At the TASK level, In3PS3 (Pmn21) shows a calculated VBM–CBM gap of 2.05 eV.
At the HSE06 level, Cu2ZnIn2Se5 (C222_1) shows a calculated VBM–CBM gap of 1.02 eV.
According to r2SCAN, Y4Hf3O12 (P-1) has a calculated VBM–CBM gap of 5.13 eV.
According to r2SCAN, Sc2TiPt3 (P4/mmm) has a calculated VBM–CBM gap of 0.00 eV.